{"formula": "Ag1 Al3 As2 Te2", "sg": "P-4m2", "case": "-0.8% (100) biaxial strain", "xc": "r2SCAN+D3(BJ)", "remark": "doubtful", "orientationally averaged electronic relative permittivity ε_r,∞": 8.001, "long-wavelength refractive index n_∞ averaged over polarisation directions": 2.829}
{"formula": "Mg1 S4 Se2 Zn5", "sg": "P3m1", "case": "+1% (0001) biaxial strain", "xc": "r2SCAN+D3(BJ)-ATM", "orientationally averaged electronic relative permittivity ε_r,∞": 5.382, "long-wavelength refractive index n_∞ averaged over polarisation directions": 2.320, "n_e − n_o": -0.019}
{"formula": "Tl2PtBr5Cl", "sg": "I4mm", "xc": "r2SCAN meta-GGA", "orientationally averaged electronic relative permittivity ε_r,∞": 4.761, "long-wavelength refractive index n_∞ averaged over polarisation directions": 2.182}
{"formula": "Al1 As2 Ga2 P1", "sg": "Cm", "xc": "r2SCAN meta-GGA", "orientationally averaged electronic relative permittivity ε_r,∞": 9.478, "long-wavelength refractive index n_∞ averaged over polarisation directions": 3.079}
{"formula": "Li3 O4 Ta1", "sg": "C2/m", "xc": "r2SCAN+D3(BJ)-ATM", "orientationally averaged electronic relative permittivity ε_r,∞": 3.734, "long-wavelength refractive index n_∞ averaged over polarisation directions": 1.933}
{"formula": "Mg1 Se2 Zn1", "sg": "I-42d", "xc": "r2SCAN meta-GGA", "orientationally averaged electronic relative permittivity ε_r,∞": 5.178, "long-wavelength refractive index n_∞ averaged over polarisation directions": 2.276, "n_e − n_o": 0.016}
{"formula": "zinc-blende CdS", "xc": "DFT (PBEsol)", "remark": "doubtful", "orientationally averaged electronic relative permittivity ε_r,∞": 6.470, "long-wavelength refractive index n_∞ averaged over polarisation directions": 2.544, "measured": "electronic permittivity = 5.27 (zincblende), refractive index = 2.5 (hawleyite, at 589 nm)"}
{"formula": "Ca3 N2 O1 Zn1", "sg": "P4/mmm", "xc": "DFT (PBEsol)", "remark": "doubtful", "orientationally averaged electronic relative permittivity ε_r,∞": 5.645, "long-wavelength refractive index n_∞ averaged over polarisation directions": 2.376}
{"formula": "Be4 Cs1 P3", "sg": "P4/mmm", "case": "pressure: 4 GPa", "xc": "DFT (PBEsol)", "remark": "doubtful", "orientationally averaged electronic relative permittivity ε_r,∞": 8.996, "long-wavelength refractive index n_∞ averaged over polarisation directions": 2.999}
{"formula": "F6 Zn1 Zr1", "sg": "R-3", "case": "[0001] axis strained uniaxially by -0.8%", "xc": "r2SCAN meta-GGA", "orientationally averaged electronic relative permittivity ε_r,∞": 2.118, "long-wavelength refractive index n_∞ averaged over polarisation directions": 1.455, "n_e − n_o": 0.000}
{"formula": "In2 O3", "sg": "C2/m", "xc": "DFT (PBEsol)", "remark": "doubtful", "orientationally averaged electronic relative permittivity ε_r,∞": 5.712, "long-wavelength refractive index n_∞ averaged over polarisation directions": 2.390, "measured": "In2 O3 (Ia-3): electronic permittivity = 4.5, refractive index = 1.958"}
{"formula": "Bi1 Fr2 H6 Rb1", "sg": "Fm-3m", "xc": "DFT (PBEsol)", "orientationally averaged electronic relative permittivity ε_r,∞": 4.525, "long-wavelength refractive index n_∞ averaged over polarisation directions": 2.127, "n_e − n_o": 0.000}
{"formula": "Ag2 Au1 F6 Na3", "sg": "C2/m", "xc": "DFT (PBEsol)", "orientationally averaged electronic relative permittivity ε_r,∞": 3.505, "long-wavelength refractive index n_∞ averaged over polarisation directions": 1.872}
{"formula": "Cu2 Se4 Zn1 Zr1", "sg": "I-42m", "case": "sheared by +1.5% between the [001] and [100] axes", "xc": "DFT (PBEsol)", "remark": "doubtful", "orientationally averaged electronic relative permittivity ε_r,∞": 10.55, "long-wavelength refractive index n_∞ averaged over polarisation directions": 3.248}
{"formula": "Mg1 Se3 Zn2", "sg": "Cmc21", "xc": "DFT (PBEsol)", "orientationally averaged electronic relative permittivity ε_r,∞": 6.268, "long-wavelength refractive index n_∞ averaged over polarisation directions": 2.503}
{"formula": "Al5 As3 P2", "sg": "I-4m2", "xc": "BLYP", "orientationally averaged electronic relative permittivity ε_r,∞": 8.490, "long-wavelength refractive index n_∞ averaged over polarisation directions": 2.914}
{"formula": "BeZn3Te4", "sg": "P-43m", "xc": "r2SCAN+D3(BJ)-ATM", "orientationally averaged electronic relative permittivity ε_r,∞": 7.577, "long-wavelength refractive index n_∞ averaged over polarisation directions": 2.753, "n_e − n_o": 0.000}
{"formula": "Ag2PbCdCl6", "sg": "R3", "xc": "SOGGA", "orientationally averaged electronic relative permittivity ε_r,∞": 4.397, "long-wavelength refractive index n_∞ averaged over polarisation directions": 2.097, "n_e − n_o": -0.024}
{"formula": "As1 Ba4 Cl5", "sg": "Immm", "xc": "DFT (PBEsol)", "orientationally averaged electronic relative permittivity ε_r,∞": 3.957, "long-wavelength refractive index n_∞ averaged over polarisation directions": 1.989}
{"formula": "In2AlGaSe6", "sg": "P1", "case": "at 8 GPa", "xc": "DFT (PBEsol)", "remark": "doubtful", "orientationally averaged electronic relative permittivity ε_r,∞": 9.854, "long-wavelength refractive index n_∞ averaged over polarisation directions": 3.139}
{"formula": "Cl4 La4 S1 Se3", "sg": "Pm", "case": "+1.2% (001) biaxial strain", "xc": "DFT (PBEsol)", "remark": "doubtful", "orientationally averaged electronic relative permittivity ε_r,∞": 7.050, "long-wavelength refractive index n_∞ averaged over polarisation directions": 2.655}
{"formula": "Pb4CdS5", "sg": "I4/m", "xc": "DFT (PBEsol)", "remark": "doubtful", "orientationally averaged electronic relative permittivity ε_r,∞": 15.63, "long-wavelength refractive index n_∞ averaged over polarisation directions": 3.953}
{"formula": "SrLaPTe", "sg": "R3m", "xc": "r2SCAN meta-GGA", "orientationally averaged electronic relative permittivity ε_r,∞": 7.797, "long-wavelength refractive index n_∞ averaged over polarisation directions": 2.792}
{"formula": "F1 La1 O3 Se1", "sg": "P-1", "xc": "DFT (PBEsol)", "orientationally averaged electronic relative permittivity ε_r,∞": 2.995, "long-wavelength refractive index n_∞ averaged over polarisation directions": 1.730}